Simulation summary

Compound	Symmetry	System	Functional	Result	observed
In₅As₃Sb₂(100) surface	I4̄m2	4.4 Å film	GGA-PBEsol	IP 4.74 eV	-
wurtzite ZnSe	P63mc	(10-10) surface, 3.4 Å film	HSEsol	CBM depth below vacuum 3.03 eV	ZnSe (F-43m): electron affinity 3.9 eV
Si₂C₃(001) surface	C2/m	16.9 Å film	Tersoff (force field)	surface energy γ 2.32 J m-2	-
A15 trimolybdenum silicide	Pm3̄n	neutral Mo vacancy (V_Mo), 32-atom cell	r2SCAN meta-GGA	electronic density of states near the Fermi level (within about 0.4 eV) 0.475 states/eV per atom	-
Mo₂Sn₂S₇Se	Pm	neutral Se on the Mo site (Se_Mo) (next to 6 S), 24-atom cell	PBE+D3(BJ)	electronic density of states near the Fermi level (within about 0.4 eV) 0.318 states/eV per atom	-
GaIn₃P₄	Pm	-	GGA-PBEsol	average volume per atom 24.0 A^3/atom	-
TiHfSi₄(001) surface	C2/m	6.4 Å film	GGA-PBEsol	electronic density of states near the Fermi level (within about 0.2 eV) 0.401 states/eV per atom	-
Mo₃TaN₄(101̄0) surface	P3̄m1	9.9 Å film	r2SCAN meta-GGA	E_vac − E_F 4.66 eV	-
ScZr2C3	I4/mmm	(001) surface, 20.8 Å film	rev-vdW-DF2	electronic density of states near the Fermi level (within about 0.2 eV) 0.399 states/eV per atom	-
Ga₃AlO₆	Cm	-	GGA-PBEsol	a 12.15 Å; b-axis length 3.006 Å; c 5.775 Å	-
Cd₂As₃P	C2	-	GGA-PBEsol	bulk elastic modulus 46 GPa	-
SnRbCsCl₆	F4̄3m	-	PET-MAD-S 1.6+D3(BJ) (machine-learned potential)	formation enthalpy -1.85 eV per atom	-